DFT results

the reaction (CH3)3CNH2* → CH3C(CH2)(CH3)NH2* + H* on Ir(111) precovered with 2.5 Me-amd per nm², 1.61 nm² cell, Me-amd: N,N'-dimethylacetamidinate by harmonic transition-state theory on RPBE//rev-vdW-DF2 (remark: may be too fast, as any rise to the separated fragments isn't counted; the reactant is unbound in this method, so this means little) => decadic logarithm of the forward rate coefficient in s⁻¹ at 200 °C 3.1, decadic logarithm of the forward rate coefficient in s⁻¹ at 300 °C 4.8, decadic logarithm of the forward rate coefficient in s⁻¹ at 400 °C 5.9
reaction AlH3(N(CH3)3)* → AlH3* + N(CH3)3* on Al/Ir-terminated IrAl(110) precovered with 2.9 CH2CHCH2 per nm², simulation cell of 1.02 nm² in the surface plane by harmonic transition-state theory on optB88-vdW//rev-vdW-DF2 (remark: the same calculation in rev-vdW-DF2 missed its lab check on clean surfaces' barriers; a bond is so stretched that an adsorbate may be little more than its pieces; the barrier may be far too high, as the path may not begin at the reactant's lowest pose; only an estimate, as no saddle converged; may be too fast, as any rise to the separated fragments isn't counted) => decadic logarithm of the forward rate coefficient in s⁻¹ at 200 °C 6.4, decadic logarithm of the forward rate coefficient in s⁻¹ at 300 °C 7.6, decadic logarithm of the forward rate coefficient in s⁻¹ at 400 °C 8.5
bond scission of adsorbed SiH(CH3)3 that gives Si(CH3)3* and H* on nickel (111) by harmonic transition-state theory on rev-vdW-DF2 (remark: this method missed its lab check on barriers; the path may rise further; it probably has a faster way to split; only an estimate, as no saddle converged) => decadic logarithm of the forward rate coefficient in s⁻¹ at 200 °C 9.2, decadic logarithm of the forward rate coefficient in s⁻¹ at 300 °C 9.6, decadic logarithm of the forward rate coefficient in s⁻¹ at 400 °C 9.9, log10 of the reverse rate constant in s⁻¹ at 300 °C, per site at unit coverages 1.1, log10 of the reactive uptake coefficient per gas-surface collision at T = 300 °C -2.1
dissociation step *Ru(PF3)5 → *Ru(PF3)4 + *PF3 on O/Ru(0001) with 5.0 O atoms per nm² already on the surface, simulation cell of 1.59 nm² in the surface plane by harmonic transition-state theory on rev-vdW-DF2 (remark: this method missed its lab check on clean surfaces' barriers; the barrier may be too high, as the path starts above the reactants' lowest state; may be too fast, as any rise to the separated fragments isn't counted; further bonds break past the saddle) => decadic logarithm of the forward rate coefficient in s⁻¹ at 200 °C -3.9, decadic logarithm of the forward rate coefficient in s⁻¹ at 300 °C -1.1, decadic logarithm of the forward rate coefficient in s⁻¹ at 400 °C 0.9, log₁₀ of the reaction probability per gas-surface collision at 300 °C, without blocking by the layer -13.7
Al(C2H5)2 + RuCl2(CO)3 → Al(C2H5)2Cl + RuCl(CO)3 reaction with all species adsorbed on Al/Ru-terminated RuAl(110) by harmonic transition-state theory on rev-vdW-DF2 (remark: this method missed its lab check on barriers; a much lower path may exist; only an estimate, as no saddle converged) => lg(k_f/s⁻¹) at 200 °C, site-normalised, unit coverages -0.7, lg(k_f/s⁻¹) at 300 °C, site-normalised, unit coverages 1.6, lg(k_f/s⁻¹) at 400 °C, site-normalised, unit coverages 3.3, log10 of the reverse rate constant in s⁻¹ at 300 °C, per site at unit coverages -4.8
Cl loss from Nb(CH3)3Cl2* to give Nb(CH3)3Cl* and Cl* on the Si-terminated (10-12) facet of NbSi2 already carrying 9.8 H adatoms per nm², simulation cell of 1.53 nm² in the surface plane by harmonic transition-state theory on r2SCAN+rVV10//rev-vdW-DF2 (remark: the same calculation in rev-vdW-DF2 missed its lab check on clean surfaces' barriers; the layer rearranges into a higher form than its reference, and a lower one may exist; the saddle has no imaginary mode on a rigid slab; the surface itself rearranges; may be too fast, as any rise to the separated fragments isn't counted) => decadic logarithm of the forward rate coefficient in s⁻¹ at 200 °C 8.9, decadic logarithm of the forward rate coefficient in s⁻¹ at 300 °C 9.7, decadic logarithm of the forward rate coefficient in s⁻¹ at 400 °C 10.3
step in which adsorbed PtF2 and adsorbed H react to give adsorbed PtF and adsorbed HF on Pt(111) by harmonic transition-state theory on optB88-vdW//rev-vdW-DF2 (remark: the same calculation in rev-vdW-DF2 missed its lab check on barriers; the path may rise further; only an estimate, as no saddle converged) => lg(k_f/s⁻¹) at 200 °C, site-normalised, unit coverages 11.2, lg(k_f/s⁻¹) at 300 °C, site-normalised, unit coverages 11.6, lg(k_f/s⁻¹) at 400 °C, site-normalised, unit coverages 11.8, log10 of the reverse rate constant in s⁻¹ at 300 °C, per site at unit coverages 4.9
reaction Al(CH3CH(CH2)CH3)I* → AlI* + CH3CH(CH2)CH3* on Al/Cu-terminated θ-CuAl2(101) by harmonic transition-state theory on optB88-vdW//rev-vdW-DF2 (remark: the same calculation in rev-vdW-DF2 missed its lab check on barriers) => decadic logarithm of the forward rate coefficient in s⁻¹ at 200 °C 3.1, decadic logarithm of the forward rate coefficient in s⁻¹ at 300 °C 4.8, decadic logarithm of the forward rate coefficient in s⁻¹ at 400 °C 5.9, log10 of the reverse rate constant in s⁻¹ at 300 °C, per site at unit coverages 6.7
reaction HCl* + O* → OH* + Cl* on Si/Ti-terminated Ti5Si3(0001) by harmonic transition-state theory on RPBE//rev-vdW-DF2 (remark: the program warned about an electronic state; an adsorbed atom has sunk below the surface) => lg(k_f/s⁻¹) at 200 °C, site-normalised, unit coverages 12.0, lg(k_f/s⁻¹) at 300 °C, site-normalised, unit coverages 12.1, lg(k_f/s⁻¹) at 400 °C, site-normalised, unit coverages 12.1
decomposition of SiCl4* into SiCl3* and Cl* over Si-terminated C54 TiSi2(111) with C6H6 preadsorbed at 1.7 × 10¹⁴ cm⁻², simulation cell of 1.82 nm² in the surface plane by harmonic transition-state theory on optB88-vdW//rev-vdW-DF2 (remark: the same calculation in rev-vdW-DF2 missed its lab check on clean surfaces' barriers; may be too fast, as any rise to the separated fragments isn't counted) => decadic logarithm of the forward rate coefficient in s⁻¹ at 200 °C 6.5, decadic logarithm of the forward rate coefficient in s⁻¹ at 300 °C 7.5, decadic logarithm of the forward rate coefficient in s⁻¹ at 400 °C 8.3, log₁₀ of the reaction probability per gas-surface collision at 300 °C, without blocking by the layer -2.5
the reaction SiBrN(CH3)2* → N(CH3)2* + SiBr* on Mo/Si-terminated tetragonal MoSi2(110) by harmonic transition-state theory on RPBE//rev-vdW-DF2 => decadic logarithm of the forward rate coefficient in s⁻¹ at 200 °C 4.3, decadic logarithm of the forward rate coefficient in s⁻¹ at 300 °C 5.9, decadic logarithm of the forward rate coefficient in s⁻¹ at 400 °C 7.0, log10 of the reverse rate constant in s⁻¹ at 300 °C, per site at unit coverages 6.8
the reaction PF2O* → PFO* + F* on Rh(100) by harmonic transition-state theory on rev-vdW-DF2 (remark: this method missed its lab check on barriers) => decadic logarithm of the forward rate coefficient in s⁻¹ at 200 °C 3.0, decadic logarithm of the forward rate coefficient in s⁻¹ at 300 °C 4.7, decadic logarithm of the forward rate coefficient in s⁻¹ at 400 °C 5.9, log10 of the reverse rate constant in s⁻¹ at 300 °C, per site at unit coverages 5.1